Formula & Symmetry & Case & Method & Remark & Result \\
\hline
clean monoclinic ZrO$_2$($\bar{1}$11) slab & - & F atom (bonded to Xe, and to Zr of the surface) of intact adsorbed XeF2, adsorbate coverage of 0.75 per nm² & r2SCAN on r2SCAN+rVV10 geometries & at best metastable, as a reacted form is lower & ground-state Bader charge of F -0.66 e \\
bare Cu(111) & - & F atom (bonded to C; one of 3 alike) of intact adsorbed CF3I, coverage 1.14 per nm² & r2SCAN on r2SCAN+rVV10 geometries & a charge-transfer final state, so the main line may lie higher & Bader charge on core-ionised F, counting the hole's positive charge 0.03 e; gain in QTAIM electron population of the adsorbate due to the core hole (exaggerates the charge transfer) 0.79 \\
pristine tungsten (110) substrate & - & F atom (bonded to 3 W of the surface) of reacted CF2 (split into CF (on W) and F (on W)), adsorbate coverage of 0.88 per nm² & r2SCAN on r2SCAN+rVV10 geometries & other products may be lower & ground-state Bader charge of F -0.75 e; Bader charge on core-ionised F, counting the hole's positive charge -0.09 e; gain in QTAIM electron population of the adsorbate due to the core hole (exaggerates the charge transfer) 0.37 \\
bare (100) face of MgO & - & F atom (bonded to C, and to Mg of the surface; F-C 1.52 Å, F-surface Mg 2.08 Å) of intact adsorbed hexafluorobutadiene, adsorbate coverage of 0.71 per nm² & r2SCAN on r2SCAN+rVV10 geometries & at best metastable, as a reacted form is lower & ground-state Bader charge of F -0.67 e; Bader charge on core-ionised F, counting the hole's positive charge 0.01 e; gain in QTAIM electron population of the adsorbate due to the core hole (exaggerates the charge transfer) 0.14 \\
rutile TiO2 & P42/mnm & F on O's site next to Mg on Ti's site, charge -1, atom: F with 1 Mg at 2.01 Å, 2 Ti at 2.09 to 2.11 Å and 1 O at 2.59 Å, part of the defect & r²SCAN & - & ground-state Bader charge of F -0.80 e \\
amorphous Al$_2$O$_3$ surface with F at an areal density of 7.2 atoms/nm² & - & F atom (bonded to C, and to Al of the surface) of intact adsorbed hexafluorobutadiene, adsorbate coverage of 0.90 per nm² & r2SCAN on r2SCAN+rVV10 geometries & one small patch, and a learned potential made the glass; the surface is metastable, as it has a lower form & ground-state Bader charge of F -0.69 e; Bader charge on core-ionised F, counting the hole's positive charge 0.01 e; gain in QTAIM electron population of the adsorbate due to the core hole (exaggerates the charge transfer) 0.08 \\
hydroxylated m-HfO$_2$($\bar{1}$11) with 2.3 terminal OH, 2.3 bridging OH and 2.3 H$_2$O per nm² & - & F atom (bonded to Hf of the surface) of reacted NF3 (split into FNO (with O from the slab, with no bond to the surface) and 2 × F (on Hf)), adsorbate coverage of 0.76 per nm² & r2SCAN on r2SCAN+rVV10 geometries & other products may be lower & ground-state Bader charge of F -0.75 e; Bader charge on core-ionised F, counting the hole's positive charge 0.01 e; gain in QTAIM electron population of the adsorbate due to the core hole (exaggerates the charge transfer) 0.25 \\
bare (111) face of Cu$_2$O & - & F atom (in C2F3O2; bonded to C; one of 3 alike) of reacted CF3COOH (split into C2F3O2 (on Cu) and H (on O)), adsorbate coverage of 0.81 per nm² & r2SCAN on r2SCAN+rVV10 geometries & another termination may be more stable; the surface is metastable, as it has a lower form; includes a rearrangement of the slab; other products may be lower & ground-state Bader charge of F -0.66 e \\
HfZrO4 & Pc & F on O's site next to Y on Zr's site, polar orthorhombic phase, Hf and Zr in alternate (001) planes, charge 0, on the O site with 2 Zr at 2.04 to 2.16 Å and 1 Hf at 2.13 Å, atom: F with 1 Hf at 2.17 Å, 1 Y at 2.20 Å, 1 Zr at 2.26 Å and 6 O at 2.41 to 2.79 Å, part of the defect & r²SCAN & - & ground-state Bader charge of F -0.81 e \\
one additional F atom incorporated in an amorphous Ir$_{45}$Ta$_{55}$ matrix & - & single cell, highest saddle point on the lowest-barrier percolation path, Ta neighbors at 2.04, 2.09 and 2.26 Å & r²SCAN & a learned potential made the glass & Bader charge Q$_B$ of fluorine -0.82 e; approximate partial volume of F 11.4 Å³; displacement of the most displaced host atom (Ta) 0.77 Å \\
F–Si(100)(2×1) with one Si–F bond per dimer atom & - & surface F atom (bonded to Si, and to Ta of the adsorbate; 0.2 Å above the adsorbate-free surface's top heavy atom) beside intact adsorbed Ta(NMe2)5, adsorbate coverage of 0.85 per nm² & r2SCAN on r2SCAN+rVV10 geometries & at best metastable, as a reacted form is lower & ground-state Bader charge of F -0.85 e; Bader charge on core-ionised F, counting the hole's positive charge -0.09 e \\
cubic CoSi$_2$ & Fm$\bar{3}$m, no. 225 & decohesion at a (111) layer of fluorine atoms substituting for silicon, fluorite-type lattice, 2.05 F atoms per nm² or 1 per 4 surface-cell primitives, neutral cell, interplanar cut at 1.53 Å spacing, both new surfaces terminated by Si, initial state with F inside the crystal & r²SCAN & - & QTAIM atomic charge q(F) -0.72 e; shortest fluorine-cobalt distance 2.252 Å; dilation normal to the plane of the sheet -0.01 Å \\
pristine palladium (111) substrate & - & F atom (in F5W; bonded to W; F-W 1.87 Å) of the adsorbed product of the step WF6 → WF5* + F*, adsorbate coverage of 0.95 per nm² & r2SCAN on r2SCAN+rVV10 geometries & the product may have lower forms; a charge-transfer final state, so the main line may lie higher & Bader charge on core-ionised F, counting the hole's positive charge 0.04 e; gain in QTAIM electron population of the adsorbate due to the core hole (exaggerates the charge transfer) 0.83 \\
one additional F atom incorporated in an amorphous Hf$_{41}$Si$_{11}$N$_{48}$ matrix & - & in one cell, at the most stable site, with nearby atoms Hf 2.08, Hf 2.17, N 2.58 Å away & r²SCAN & a learned potential made the glass & Bader charge Q$_B$ of fluorine -0.81 e; approximate partial volume of F 10.8 Å³; displacement of the most displaced host atom (N) 0.75 Å \\
bare bixbyite In2O3(111) & - & F atom (bonded to C; one of 6 alike) of intact adsorbed hexafluoroacetylacetone (enol), coverage 0.56 per nm² & r2SCAN on r2SCAN+rVV10 geometries & - & ground-state Bader charge of F -0.66 e; Bader charge on core-ionised F, counting the hole's positive charge 0.07 e; gain in QTAIM electron population of the adsorbate due to the core hole (exaggerates the charge transfer) 0.14; CLS_max − CLS_min for F 1s over like atoms (initial state) 0.39 eV \\
an extra F atom in amorphous Ru37Ta37N26 & - & in one cell, at the highest saddle of the easiest endless path, with nearby atoms Ta 2.07, Ta 2.12, Ru 2.17 Å away & r²SCAN & a learned potential made the glass & Bader charge Q$_B$ of fluorine -0.82 e; approximate partial volume of F 7.4 Å³; displacement of the most displaced host atom (N) 1.67 Å \\
AlN(10$\bar{1}$0) surface with every topmost Al capped by one NH$_2$ and every topmost N by one H & - & F atom (bonded to Al of the surface; accepting an H bond from N) of reacted WF6 (split into F5H2NW (with NH2 from the slab, on N) and F (on Al)), adsorbate coverage of 1.08 per nm² & r2SCAN on r2SCAN+rVV10 geometries & other products may be lower & ground-state Bader charge of F -0.86 e; Bader charge on core-ionised F, counting the hole's positive charge -0.02 e; gain in QTAIM electron population of the adsorbate due to the core hole (exaggerates the charge transfer) 0.17 \\